Task: estimate the harmonic transition-state theory on RPBE//rev-vdW-DF2 result for HCOO* → HCO* + O* on Rh(100).
Answer: log10 of the forward rate coefficient in s⁻¹ at 200 °C 0.3, log10 of the forward rate coefficient in s⁻¹ at 300 °C 2.4, log10 of the forward rate coefficient in s⁻¹ at 400 °C 3.8 and common logarithm of the rate constant of the back reaction in s⁻¹ per site, at 300 °C and unit coverages 5.6